Simulation summary

| Crystal | Symmetry | Method | Volume [Å³ per atom] |
|---|---|---|---|
| Hf2Zr7InC8Sb | P-6m2 | r2SCAN meta-GGA | 15.0 |
| KSnO(AsO4) | Pna2_1 | r2SCAN meta-GGA | 15.6 |
| garnet-type Na3Fe3Te2O12 | - | r2SCAN+rVV10 | 12.2 |
| BaHfS3 | Pnma | r2SCAN+rVV10 | 24.4 |